* SiO<sub>2</sub> (#152), α-quartz type, equibiaxial tensile strain in the (0001) plane, relaxed along the plane normal: r²SCAN (remark: past the peak, where the crystal may have given way; past the first instability in r2SCAN) strain normal to the plane (at 40% biaxial strain) -40.9 %
* Si (#227), (001)[110] shear loading, all other σ<sub>ij</sub> = 0: r²SCAN strain normal to the plane (at 21% shear strain) 2.2 %, strain normal to the plane (at 24.5% shear strain) 2.8 %, strain normal to the plane (at 28% shear strain) 3.3 %, strain normal to the plane (at 29.8% shear strain) 3.5 %, strain normal to the plane (at 31.5% shear strain) 3.8 %
* AlN (P63mc), ordered alloy with Mg on 1 of 8 Al sites, wurtzite structure, neutral Al7MgN8 cell of symmetry P3m1, in shear on (10-10) along [-12-10], other stresses relaxed: r²SCAN strain normal to the plane (at 21% shear strain) 2.6 %, strain normal to the plane (at 22.8% shear strain) 2.9 %, strain normal to the plane (at 24.5% shear strain) 3.2 %